Simulation summary

r²SCAN predicts that RhZn4 (space group I4/m) has a mass of zinc liberated in step 1 relative to initial sample mass of 17.9 %.